C [R-3m], +2.4% biaxial strain in the (0001) plane, other dimensions held; rev-vdW-DF2; E_strain: 36.62 meV/atom; direction-averaged in-plane stress σ_ip (positive for tension): 25.89 GPa
cubic perovskite BaTiO3, (001) biaxial strain, ε = +1%; MACE-MPA-0 (machine-learned potential); E_strain: 2.420 meV/atom; direction-averaged in-plane stress σ_ip (positive for tension): 2.896 GPa
ScBiFe2O6 [R3], -1.5% biaxial strain in the (0001) plane; MACE-MPA-0 (machine-learned potential); E_strain: 4.894 meV/atom; direction-averaged in-plane stress σ_ip (positive for tension): -4.223 GPa
Ga5AlN6 [P3m1], (0001) biaxial strain, ε = -1.2%; GFN1-xTB (tight binding); E_strain: 2.529 meV/atom; direction-averaged in-plane stress σ_ip (positive for tension): -2.679 GPa
cubic WO3, (001) biaxial strain, ε = +2%; PET-OMat-S (machine-learned potential); E_strain: 21.17 meV/atom; direction-averaged in-plane stress σ_ip (positive for tension): 11.19 GPa
In2NAs [R3m], (11-20) biaxial strain, ε = +1.5%; PET-MAD-S 1.6 (machine-learned potential); E_strain: 4.622 meV/atom; direction-averaged in-plane stress σ_ip (positive for tension): 2.192 GPa
BiSbSe2Te, sheet, +3% biaxial strain in its plane; MACE-MPA-0 (machine-learned potential); E_strain: 12.26 meV/atom; mean in-plane stress (σ_xx + σ_yy)/2 (negative in compression): 1.996 N/m
HfZr2NbO8 [Pmm2], -1.5% uniaxial strain along [100]; GGA-PBEsol; E_strain: 2.080 meV/atom; uniaxial stress (tension positive): -4.063 GPa
4H-ZnS, +1.5% [11-20]/[1-100] shear strain; MACE-MPA-0 (machine-learned potential); E_strain: 0.417 meV/atom; stress in shear: 0.440 GPa
TiO2 [Fd-3m], (001) biaxial strain, ε = +1.5%; rigid-ion Morse (force field); E_strain: 2.098 meV/atom; direction-averaged in-plane stress σ_ip (positive for tension): 0.960 GPa
Zr2TiN3 [P21/m], (010) biaxial strain, ε = -2%; SevenNet-0 (machine-learned potential); E_strain: 11.90 meV/atom; direction-averaged in-plane stress σ_ip (positive for tension): -8.487 GPa
MoPb2 [P6422], -0.75% uniaxial strain along [1-100]; LDA; E_strain: 0.408 meV/atom; uniaxial stress (tension positive): -0.876 GPa
Ta3Mo [P4/mmm], (001) biaxial strain, ε = -1.5%; PET-OMAD-S (machine-learned potential); E_strain: 4.645 meV/atom; direction-averaged in-plane stress σ_ip (positive for tension): -3.066 GPa
Ti4AlN3 [P63/mmc], +1% biaxial strain in the (0001) plane; GFN1-xTB (tight binding); E_strain: 2.376 meV/atom; direction-averaged in-plane stress σ_ip (positive for tension): 3.506 GPa
Mo4S3Se3Te2 [Pm], -3% biaxial strain in the (001) plane; PET-MAD-S 1.6+D3(BJ) (machine-learned potential); E_strain: 22.48 meV/atom; direction-averaged in-plane stress σ_ip (positive for tension): -6.198 GPa
half-Heusler YNiBi, (001) plane strained biaxially by +3%, remaining dimensions unchanged; r2SCAN+rVV10; E_strain: 26.13 meV/atom; direction-averaged in-plane stress σ_ip (positive for tension): 5.857 GPa
VTaC2 [R-3m], (0001) biaxial strain, ε = +0.5%; PET-MAD-S 1.6 (machine-learned potential); E_strain: 0.633 meV/atom; direction-averaged in-plane stress σ_ip (positive for tension): 2.075 GPa
ordered CdS0.75Te0.25 [P3m1], (0001) biaxial strain, ε = -2.4%; vdW-DF-C09; E_strain: 8.439 meV/atom; direction-averaged in-plane stress σ_ip (positive for tension): -2.093 GPa
ordered SnSe0.5Te0.5 [Cm], uniaxial [001] strain of +0.75%; GGA-PBEsol; E_strain: 0.249 meV/atom; uniaxial stress (tension positive): 0.423 GPa
KSrHfBiO6 [F-43m], (001) plane strained biaxially by +2.25%, remaining dimensions unchanged; vdW-DF-cx; E_strain: 15.32 meV/atom; direction-averaged in-plane stress σ_ip (positive for tension): 7.109 GPa
ordered Ta0.75Nb0.25As0.75P0.25 [C2], (001) biaxial strain, ε = +1.6%; GGA-PBE; E_strain: 10.52 meV/atom; direction-averaged in-plane stress σ_ip (positive for tension): 6.025 GPa
BaSrCuO3 [Imm2], (001) biaxial strain, ε = -1%; SevenNet-0+D3(BJ) (machine-learned potential); E_strain: 1.605 meV/atom; direction-averaged in-plane stress σ_ip (positive for tension): -1.673 GPa
ordered GaTe0.5S0.5 [Ima2], (001) biaxial strain, ε = +0.75%; GGA-PBE; E_strain: 0.379 meV/atom; direction-averaged in-plane stress σ_ip (positive for tension): 0.324 GPa
Ti2AgCu [P4mm], (001) plane strained biaxially by +1.5%, remaining dimensions unchanged; GGA-PBEsol (remark: doubtful: it includes the strain energy of another functional's geometry); E_strain: 22.04 meV/atom